DFT results

formula  space group  system  method  remark  result  measured
trigonal B3BiAsSb(11-20)  P3m1  7.3 Å slab  LAK  -  EA 4.24 eV  -
trigonal VNbN2(11-20)  P3m1  7.8 Å slab  PBEsol  -  workfunction 3.96 eV  -
TiZr  -  (100) film, thickness ≈ 8 Å, indexed as {11-20} in the underlying hexagonal cell, Nb substituted for the outermost Ti  rSCAN  -  workfunction 3.53 eV  -
monoclinic HfTa4C5  C2/m  neutral interstitial O atom, 30-atom supercell, elemental reference states  r²SCAN+rVV10  doubtful: it includes the strain energy of another functional's geometry  formation energy 1.97 eV  -
zinc-blende AlN  -  O substitutional on N, sublattice concentration 1/27  AM05  -  calculated largest eigenvalue gap in the neighborhood of the Fermi level 3.124 eV; calculated energy gap between occupied and unoccupied states 0.000 eV  undoped AlN (zincblende, F-43m): band gap 5.34 eV
MnV  Pm-3m  (110) surface, 12.1 Å film  PBE  doubtful: it includes the strain energy of another functional's geometry  E_surf 3.13 J/m²  -
GaP  -  (11-20) film, t ≈ 8 Å, outermost P atoms replaced with Sb  PBE+D3  -  EA 3.49 eV  -
orthorhombic CrB(001)  -  5.8 Å slab  LDA  doubtful: it includes the strain energy of another functional's geometry  E_surf 4.54 J/m²  -
KNb4O5F  P4/mmm  B substituting for O (4-fold site), 20% B  WC  -  average DOS within approximately ±0.4 eV of the Fermi level 0.421 states/eV per atom  -
Pb5SSe2Te2  R3m  (11-20) surface, 8.8 Å film  PBEsol  -  ionization energy 4.77 eV  -
trigonal Ge2SiC  P3m1  neutral Ge vacancy (next to 1 C), supercell size: 32 atoms  PBEsol  -  displacement d_max of the most displaced host atom 0.586 Å  -
Zn3P2S8  P-4n2  Al substituting for Zn (site 2 of 2), 1 in 6  PBE  -  ΔE_sub 0.80 eV  -
trigonal InAl2N3  P3m1  -  r2SCAN  -  calculated largest eigenvalue gap in the neighborhood of the Fermi level 0.942 eV; calculated energy gap between occupied and unoccupied states 0.942 eV  -
Y2TaNbO8  C2  neutral H interstitial, 24-atom cell  PBEsol  -  total magnetic moment per cell 1 Bohr magnetons; maximum atom-resolved spin moment 0.589 Bohr magnetons  -
orthorhombic CdZn4STe4  Imm2  -  PET-MAD-S 1.6 (machine-learned potential)  -  E_form -0.65 eV/atom  -
C40 NbSi2  P6222  -  r²SCAN+rVV10  doubtful: it includes the strain energy of another functional's geometry  E_form -0.56 eV/atom  formation enthalpy -0.477 eV/atom (298 K)